Simulation summary

* Al2Si2S5O (Cm): DFT-HSE06 average distance between each O atom and its closest neighbour 1.680 Å, average distance between each S atom and its closest neighbour 2.150 Å
* Fe7 Zr6 (R-3m): DFT (LDA) magnetic moment per atom 0.74 μB/atom